DFT results

baddeleyite-type hafnium oxide, (010)-oriented surface, 7.7 Å film by MACE-MPA-0+D3(BJ) (machine-learned potential) => surface energy σ 2.83 J/m2
CsCl-type nickel monoaluminide, (110)-oriented surface, 12.3 Å film by r2SCAN (remark: doubtful: it includes the strain energy of another functional's geometry) => surface energy σ 1.84 J/m2